DFT results

Compound  Symmetry  System  Method  Remark  Result
an extra Be atom in organosilicate glass (SiCOH) with two methyl groups to three Si  -  charge +1, Fermi level at mid-gap, mean over cells' lowest sites  DD-PBE0 on r2SCAN geometries  not checked against measurements; the glass is a bond-switching model  solution energy with a gas-phase Be atom as reference -2.07 eV
Zr  P6<sub>3</sub>/mmc  Os<sub>Zr</sub> center  r²SCAN  not checked against measurements  heat of solution of Os from bulk osmium 0.33 eV
an extra Rh atom in amorphous Si2N2O  -  charge +2, Fermi level at mid-gap, mean over cells' lowest sites  r²SCAN  not checked against measurements; a learned potential made the glass; the guest binds to a flaw of the glass in some cells  heat of solution relative to bulk Rh 4.89 eV; solution energy with a gas-phase Rh atom as reference -0.52 eV
Mo<sub>2</sub>N  I4<sub>1</sub>/amd  Hf<sub>Mo</sub> center  RPBE on r2SCAN geometries  not checked against measurements; the host's order may not be its lowest; the perfect host can distort, which makes this less sure; may not be converged with the cell's size  heat of solution of hafnium (references: bulk Hf and bulk Mo) -1.91 eV
IrO<sub>2</sub>  P4<sub>2</sub>/mnm  one N atom captured by the O monovacancy, N coordinated by 3 Ir and 1 O, vacancy formation energy included, N from NH<sub>3</sub> releasing H<sub>2</sub>, removed O referenced to elemental O  RPBE on rescaled r2SCAN geometries  not checked against measurements  dissolution energy neglecting zero-point vibrations 2.60 eV; energy of dissolution (r2SCAN ZPVE included) 2.22 eV
ZrSi2  Cmcm  W on Si's site, the lowest of the inequivalent sites  optB86b-vdW on r2SCAN geometries  not checked against measurements  heat of solution of tungsten (references: bulk W and bulk Si) 2.41 eV
MoN  Pnma  one C atom captured by the N monovacancy, 6-fold Mo-coordinated C, relative to the defect-free host, chemical potentials of diamond and pure N  PBEsol on rescaled r2SCAN geometries  not checked against measurements; the defect's cell may have distorted, which slightly raises its energy  dissolution energy neglecting zero-point vibrations 1.27 eV
Ti3SiC2  P63/mmc  Re on Si's site  PBEsol on r2SCAN geometries  not checked against measurements  heat of solution of rhenium (references: bulk Re and bulk Si) 2.08 eV
Ru2Al3  I4/mmm  Sn on Al's site, the lowest of the inequivalent sites, rich limits set by the pure elements or spontaneous vacancies, ignoring other compounds  optB86b-vdW on r2SCAN geometries  not checked against measurements  solution energy of Sn under Ru-rich conditions, relative to bulk Sn 0.06 eV; solution energy of Sn under Al-rich conditions, relative to bulk Sn 1.17 eV
Nb<sub>4</sub>N<sub>3</sub>  I4/mmm  Ge<sub>Nb</sub> center, energetically preferred site among the inequivalent ones  optB86b-vdW on r2SCAN geometries  not checked against measurements  heat of solution of germanium (references: bulk Ge and bulk Nb) 3.01 eV
TiAlN<sub>2</sub>  I4<sub>1</sub>/amd  one He atom captured by the N monovacancy, He environment Ti_2Al_1N_3, vacancy formation included, chemical potentials: He from He gas, removed N from the pure element  r2SCAN+rVV10 on rescaled r2SCAN geometries  not checked against measurements  dissolution energy neglecting zero-point vibrations 8.07 eV; energy of dissolution (r2SCAN ZPVE included) 8.19 eV
additional nickel atom in the amorphous Hf<sub>2</sub>Si<sub>2</sub>O<sub>5</sub>N<sub>2</sub> matrix  -  q = +3 e, Fermi level in mid-gap, arithmetic mean over the global-minimum sites of the cells  DD-PBE0 on r2SCAN geometries  not checked against measurements; a learned potential made the glass; charge or spin leaves the guest in some cells  solution energy with a gas-phase Ni atom as reference -0.91 eV